First-principles data

PBE0-D3(BJ) predicts that gaseous MoCl4(NCMe)2 (NCMe: acetonitrile) has an energy of the broken-symmetry singlet relative to the triplet of 30.2 kJ/mol. DD-r²SCAN predicts that the Al_Zn-V_In associate in IGZO in P2/m (ordered cation arrangement, most stable geometry at each charge q) (remark: the supercell may bias an open shell's anisotropy; not checked against measurements) has a slope of the formation energy with tensile biaxial strain in the (001) plane (charge -1, Fermi level at the valence band top) of 100 meV/% and a slope of the formation energy with tensile strain under uniaxial stress along [100] (charge -1, Fermi level at the valence band top) of 59 meV/%. HSE06 ΔSCF gives an O atom (bonded to 1 H at 0.98 Å, 1 Ga at 1.93 Å and 1 In at 2.24 Å; bonded to the added H; 6.1 Å into the amorphous In3GaZn2O8 from the interface) at Sn on In's site with added H (charge +2; 4.4 Å into the amorphous In3GaZn2O8 from the interface) in a stack of HfO2 on In3GaZn2O8 (both amorphous) (remark: atoms' shifts narrowly missed their lab check; one small model of the interface) a core-level O 1s binding-energy shift (relative to the mean line inside the amorphous In3GaZn2O8 without the defect) of 2.49 eV. PBEsol ΔSCF on r²SCAN+rVV10 geometries predicts that a surface O atom (bonded to Si, and to C of the adsorbate; 1.2 Å below the adsorbate-free surface's top heavy atom) beside reacted benzaldehyde (inserted into a surface Si-O bond) on dried a-SiO2 with strained, exposed Si atoms and 1.4 free OH groups per nm² (coverage = 0.69/nm2) (remark: its lab check passed, but had no case like this; one small patch, and a learned potential made the glass; the surface is metastable, as it has a lower form; other products may be lower) has a core-level O 1s binding energy (from the vacuum level of the adsorbate-free surface, calibrated to one measured line) of 537.83 eV and a core-level O 1s binding-energy shift (relative to the substrate's own line) of -0.34 eV. r²SCAN ΔSCF gives the Si_Al-O_i associate in alpha-alumina in R-3c (charge -1, atom: Si with 6 O at 1.70 to 2.00 Å, part of the defect) (remark: such values missed their lab check; the frozen core may make Si's shifts 10 to 20% too large) a core-level Si 2p binding-energy shift (relative to Si on Al's site at charge +1) of -0.91 eV, an initial-state part of the Si 2p shift (relative to Si on Al's site at charge +1) of -0.94 eV and a final-state (screening) part of the Si 2p shift (relative to Si on Al's site at charge +1) of 0.03 eV. r²SCAN+rVV10 gives a freestanding (100)-oriented monoclinic ZrO2 (P21/c) thin film with a thickness of 6 cation layers (under +3% biaxial strain, clean surfaces) (remark: not checked against measurements) a spacing between cation layers 1 and 2 (counted from the surface, mean of both faces) of 2.149 Å, a spacing between cation layers 2 and 3 (counted from the surface, mean of both faces) of 2.756 Å and a spacing between cation layers 3 and 4 (counted from the surface, mean of both faces) of 2.195 Å. scalar-relativistic r²SCAN predicts that an isolated pair of neutral Br and Ag atoms (lowest electronic state found, spin-unrestricted) (remark: spin-contaminated, so the true ground state's may differ) has a net number of unpaired spins (0.4 Å apart) of 0.00 and a net number of unpaired spins (0.7 Å apart) of 0.00. r2SCAN gives S on As's site at the intrinsic stacking fault on (111) in AlAs in F-43m (charge +1) a Bader charge of S (on the site nearest the fault plane) of -1.67 e, a distance from S to its nearest atom (on the site nearest the fault plane) of 2.473 Å, a Bader charge of S (far from the fault) of -1.67 e and a distance from S to its nearest atom (far from the fault) of 2.473 Å. transition-state theory on r²SCAN+rVV10 predicts that the reaction Si2H6(g) → SiH3* + SiH3* (dissociative adsorption) at the two atoms of one dimer (bare Si and bare Si) on otherwise H-terminated Si0.25Ge0.75(001)-(2×1), coherently strained to Si (−3.0% strain) (periodic surface cell, 2.36 nm²) (remark: this method missed its lab check on barriers; one random arrangement of the alloy) has a log10 of the rate of crossing the barrier in s⁻¹ (from the gas at 1 Torr, per free site, 300 °C) of 1.2, a log10 of the rate of crossing the barrier in s⁻¹ (from the gas at 1 Torr, per free site, 400 °C) of 1.2, a log10 of the rate of crossing the barrier in s⁻¹ (from the gas at 1 Torr, per free site, 500 °C) of 1.3, a log10 of the rate constant of crossing the barrier in s⁻¹ (from the adsorbed state, 300 °C) of 8.1, a log10 of the rate constant of crossing the barrier in s⁻¹ (from the adsorbed state, 400 °C) of 8.7 and a log10 of the rate constant of crossing the barrier in s⁻¹ (from the adsorbed state, 500 °C) of 9.1. RPBE predicts that Fe on Al's site in Al3Sc in Pm-3m has a local magnetic moment of the Fe defect atom along the cell's of 2.17 μB. HISS predicts that interstitial O in amorphous In-Ga-Zn oxide (In:Ga:Zn = 5:1:3) (at a site where it rests at charge 0 as a peroxide ion, with O bonded to In at 2.17 Å, In at 2.21 Å, and O bonded to Zn at 2.00 Å, Zn at 2.07 Å, Zn at 2.19 Å, Fermi level at the conduction band minimum, against ½O2) (remark: a learned potential made the glass; not checked against measurements, and a related check on crystals missed; one site in one model) has a formation energy (charge 0) of 0.83 eV and a formation energy (charge -2) of -1.87 eV. r²SCAN+rVV10 predicts that the reaction C5H9O2* + H2O → tBuCOOH + OH* at a full inhibitor layer of pivalic acid (bound by tBuCOOH + NH2* → C5H9O2* + NH3; 3.4 per nm²) on amorphous Si3N4 with 4.3 NH2 and 4.3 NH per nm² (1.16 nm² cell) (remark: this method missed its lab check on layers' densities and losses; its edge-sharing tetrahedra may be unusually reactive; one patch of a glass that a learned potential made; the slab has a lower form) has a reaction energy (from the separated reactants to the adsorbed products) of -0.92 eV, a reaction energy (from the separated reactants to the separated products) of 0.04 eV and a desorption energy of the gaseous product of 0.96 eV. r²SCAN+rVV10 predicts that the reaction MoCl5 → MoCl4* + Cl* at a full inhibitor layer of bis(dimethylamino)dimethylsilane (bound by SiMe2(NMe2)2 → SiC4H12N* + C2H6N*; 1.3 per nm²) on clean W(110) surface (simulation cell cross-section 1.48 nm²) (remark: not checked against measurements; an unconfirmed saddle; the inhibitors move aside, over an unknown barrier) has a transition-state energy (relative to the separated reactants) of -4.11 eV and a shift of the transition-state energy by the inhibitor (inhibited less uninhibited surface, each at its best site) of 2.65 eV. r²SCAN with HSE06 band edges predicts that a Ru_Hf center in monoclinic hafnium oxide in P2_1/c (remark: less sure for a partly filled d or f shell; the host's gap may be too narrow) has a transition level above valence band (+2/+1) of 0.70 eV, a transition level below conduction band (+2/+1) of 4.98 eV, a transition level above valence band (+1/0) of 2.00 eV, a transition level below conduction band (+1/0) of 3.69 eV, a transition level above valence band (0/-1) of 2.81 eV and a transition level below conduction band (0/-1) of 2.88 eV. transition-state theory on r²SCAN-D4//PBE0-D3(BJ) gives the gas-phase reaction Sn(NMe2)4 + HF → SnF(NMe2)3 + HNMe2 (remark: not checked against measurements; the reactants first form a complex; the barrier from the reactants' complex may be much higher; at the collision or kT/h limit) a log10 of the rate per molecule in s⁻¹ under 100 Pa of the co-reactant (400 °C) of 6.9. r2SCAN predicts that a Ga atom (bonded to 4 O; 2.41 Å from the defect) at interstitial H (charge -1; as H on metal; nearest metals Zn at 1.7 Å, Zn at 1.9 Å, Ga at 2.4 Å, Ga at 3.2 Å and Zn at 3.3 Å) in amorphous Ga-Zn mixed oxide with a molar Ga-to-Zn ratio of 1:1 (remark: such values missed their lab check; a learned potential made the glass; usually not the lowest form at this charge) has a quadrupole coupling C_Q of ⁷¹Ga of -16.2 MHz and a field-gradient asymmetry η of 0.83.